Computed values

We ran PBE on a neutral molybdenum interstitial in trigonal MoW3S4Te4 (space group P3m1) (supercell of 36 atoms) and found that its net spin magnetisation per cell is 0.000 μB and its largest local spin magnetic moment μ_spin is 0.000 μB. We ran PBEsol on a silver atom occupying a calcium lattice site (6-fold site) in trigonal Ca2AsCl (space group P3m1) (1 in every 18, with +1.5% equibiaxial strain parallel to (0001) in the ordered crystal's frame) (remark: doubtful) and found that its net spin magnetisation per cell is 0.997 μB. We ran PBEsol+D3(BJ) on a cadmium atom occupying a gallium lattice site in tetragonal GaInN2 (space group I-42d) (1 out of 8) (remark: doubtful) and found that its net spin magnetisation per cell is 0.402 μB and its largest local spin magnetic moment μ_spin is 0.033 μB. When In substituting for Sn (site 2 of 3) in Ge2Sn3SiN8 (space group Pm) (1 in 6) is calculated with revPBE (remark: doubtful), the net spin magnetisation per cell is 0.953 μB. When a tungsten atom occupying a tantalum lattice site in cubic RuTaSb (space group F-43m) (1 out of 8) is calculated with PBEsol (remark: doubtful: the moment doesn't fit the electron count, so bands are partly filled on this k-mesh), the net spin magnetisation per cell is 0.777 μB and the largest local spin magnetic moment μ_spin is 0.345 μB. We ran PBE on a nitrogen atom occupying an oxygen lattice site in rutile HfO2 (12.5% N doping) and found that its net spin magnetisation per cell is 1 μB and its largest local spin magnetic moment μ_spin is 0.511 μB. When a neutral oxygen interstitial defect in L12 PdNi3 (supercell of 32 atoms) is calculated with PBE (remark: doubtful), the net spin magnetisation per cell is 19.12 μB. When Ni substituting for Li (6-fold site) in Li3N (space group P6/mmm) (1 in 24) is calculated with PBE, the net spin magnetisation per cell is 1.052 μB and the largest local spin magnetic moment μ_spin is 0.781 μB. We ran r2SCAN on a neutral boron vacancy defect (next to 4 P) in tetragonal B3P2As (space group I-4m2) (supercell of 30 atoms) (remark: doubtful: the moment doesn't fit the electron count, so bands are partly filled on this k-mesh) and found that its net spin magnetisation per cell is 1.519 μB and its largest local spin magnetic moment μ_spin is 0.141 μB. When an indium atom occupying a tungsten lattice site (site 3 of 4) in monoclinic W4S5Se3 (space group Pm) (12.5% In doping) is calculated with LDA (remark: doubtful: the moment doesn't fit the electron count, so bands are partly filled on this k-mesh), the net spin magnetisation per cell is 0.712 μB and the largest local spin magnetic moment μ_spin is 0.075 μB. We ran PW91 on a neutral germanium vacancy defect (site 3 of 3) in triclinic SiGe3N4O2 (space group P1) (supercell of 30 atoms) (remark: doubtful) and found that its net spin magnetisation per cell is 4 μB. When a selenium atom occupying an iodine lattice site in tetragonal AgO4I (space group I-42m) (1 out of 4) is calculated with r2SCAN+rVV10 (remark: doubtful), the net spin magnetisation per cell is 1 μB and the largest local spin magnetic moment μ_spin is 0.175 μB.